Calculated properties

Q: What does r2SCAN+rVV10 give for the (110) surface of (C2H6)(CH4)(HCl)2(PBrF2) [P1] (remark: perhaps lowered by a distortion)?
A: The surface energy σ is 0.08 J/m².

Task: estimate the r2SCAN+rVV10 result for the (0 1 1) Zr2Co2SnTe surface [Pmc2_1].
Answer: surface energy σ 1.43 J/m²

Q: What does r2SCAN give for the (0 0 1) gadolinium disilicate surface [P2_1/c]?
A: The surface energy σ is 0.87 J/m².

Task: estimate the r2SCAN result for the (0001) BeWN2 surface [P6_3mc] (remark: may be polar).
Answer: surface energy σ 2.38 J/m²

Q: What does r2SCAN+rVV10 give for the (0001) trifluorosulfonium tetrafluoroborate surface [P-3]?
A: The surface energy σ is 0.08 J/m².

Task: estimate the r2SCAN+rVV10 result for the (1 0 0) Cd3Zn5Br16 surface [P2/m].
Answer: surface energy σ 0.22 J/m²

Task: estimate the r2SCAN+U+rVV10 result for the (0 1 3) Rb2MnZr3O2F12 surface [Imm2].
Answer: surface energy σ 0.52 J/m²

Task: estimate the r2SCAN+rVV10 result for the (10-14) surface of K2Na2Sn2Sb2IBr [R3m] (remark: may be polar).
Answer: surface energy σ 0.45 J/m²

Q: What does r2SCAN give for the (110) surface of La4Ni3O10 [I4/mmm]?
A: The surface energy σ is 1.22 J/m².

Task: estimate the r2SCAN result for the (0 0 1) PrIr2Si2 surface [Pnma].
Answer: surface energy σ 1.47 J/m²

Q: What does r2SCAN give for the (0 0 1) Na4CdTl3 surface [P-4m2]?
A: The surface energy σ is 0.48 J/m².

Q: What does r2SCAN give for the (1 0 3) Sr2TeF2 surface [I4/mmm]?
A: The surface energy σ is 0.49 J/m².

Q: What does r2SCAN give for the (010) surface of Cs9Mg4P4 [Cmmm]?
A: The surface energy σ is 0.02 J/m².

Task: estimate the r2SCAN+D4 result for the (1 0 0) ZrTe2Se surface [P2_1/m].
Answer: surface energy σ 0.20 J/m²

Q: What does r2SCAN give for the (1 0 1) ZnSiS3 surface [P4_2/mnm]?
A: The surface energy σ is 0.29 J/m².

Q: What does r2SCAN+rVV10 give for the (13-41) surface of CsHg3Cd3GeAs3Se12 [R3] (remark: perhaps lowered by a distortion)?
A: The surface energy σ is 0.52 J/m².

Q: What does r2SCAN give for the (2 1 1) Co7Ge surface [Fm-3m]?
A: The surface energy σ is 2.25 J/m².

Q: What does r2SCAN+rVV10 give for the (0 2 1) Sr6Ge5N2 surface [Pmmn]?
A: The surface energy σ is 0.85 J/m².

Task: estimate the PBEsol result for the (001) surface of Zr2MoN2 [I4/mmm].
Answer: surface energy σ 1.54 J/m²

Task: estimate the r2SCAN result for the (3 1 -2) Ti4NbC3N2 surface [C2/m].
Answer: surface energy σ 1.64 J/m²

Task: estimate the r2SCAN result for the (21-31) Sc3Si5 surface [P-62m].
Answer: surface energy σ 1.16 J/m²

Q: What does r2SCAN+rVV10 give for the (110) surface of Nb3Ag [Pm-3n]?
A: The surface energy σ is 2.57 J/m².

Q: What does r2SCAN give for the (010) surface of Mn3RhPd2 [C2/m]?
A: The surface energy σ is 1.84 J/m².

Q: What does r2SCAN+rVV10 give for the (010) surface of ZnIn2As2I2 [Pmn21]?
A: The surface energy σ is 0.11 J/m².

Task: estimate the r2SCAN result for the (0 0 1) SiB8O8F12 surface [P1].
Answer: surface energy σ 0.01 J/m²

Q: What does r2SCAN give for the (101) surface of Ca2ZnAs2 [Pm] (remark: may be polar)?
A: The surface energy σ is 0.77 J/m².

Q: What does r2SCAN give for the (10-12) ThCoSi surface [P6_3/mmc]?
A: The surface energy σ is 1.36 J/m².

Q: What does r2SCAN+rVV10 give for the (1 0 5) BaMgBi2 surface [I4/mmm]?
A: The surface energy σ is 0.58 J/m².

Q: What does r2SCAN give for the (1 1 0) Mn3Ni2Zn surface [P4/mmm]?
A: The surface energy σ is 1.79 J/m².

Q: What does r2SCAN give for the (1 1 2) ZnGaAlGeN4 surface [I-4] (remark: may be polar)?
A: The surface energy σ is 2.68 J/m².

Task: estimate the r2SCAN+D4 result for the (01-12) surface of Li4Ag2Te3 [P-3m1].
Answer: surface energy σ 0.37 J/m²

Q: What does r2SCAN+rVV10 give for the (11-20) MgZnSe2 surface [R3m]?
A: The surface energy σ is 0.57 J/m².